First-principles data

Compound & Symmetry & Functional & Result & experiment \\
\hline
orthorhombic Th$_2$Ni$_2$AcN$_5$ & Immm, No. 71 & PBEsol & ρ$_{calc}$ 10.55 g cm⁻³; density of states at the Fermi level 0.35 per eV per atom & - \\
rhombohedral Cu$_{13}$Sr$_2$Ba$_2$ & R$\bar{3}$m, No. 166 & PBE & net spin moment 0.00 μB per atom & - \\
Sr in 400 nm of Ga14In22N36, doped to 3e17 cm⁻³ & - & VASP (PBE+U) & trap level above the valence band edge 0.6852 eV; log₁₀ of the Shockley-Read-Hall (SRH) carrier lifetime -9.64 s; Voc 0.858 V; log10 of the current density in the dark -9.81 A/cm² & - \\
rhombohedral MgCN$_2$ & R$\bar{3}$m, No. 166 & r²SCAN & enthalpy of formation -0.75 eV per atom & formation enthalpy -61 kcal/mol, or -0.661 eV/atom (298 K) \\
SiC: 4H-SiC with 2 O and 1 H added, structure f9aa19 & - & our DFT code (PBEsol) & energy difference ΔE with respect to the starting configuration -3.91 eV & - \\
Ca(H2PO2)2 & C2/c & r²SCAN+rVV10 & ρ$_{calc}$ 2.10 g cm⁻³; decomposition energy ΔE$_d$ (compound minus competing phases) 52 meV/atom; cohesive energy per atom 4.37 eV per atom & density 2.02 g/cm³ (monoclinic) \\
cubic LuH$_2$ & - & r²SCAN & ρ$_{calc}$ 9.45 g cm⁻³; cohesive energy per atom 3.76 eV per atom; density of states at the Fermi level 0.182 per eV per atom & density 9.22 g/cm³ (fluorite) \\
trigonal Rb$_2$SiF$_6$ & P$\bar{3}$m1, No. 164 & r²SCAN+U ΔSCF, scaled to measurement & predicted lowest 4f → 5d excitation energy of Eu²⁺ 3.84 eV & - \\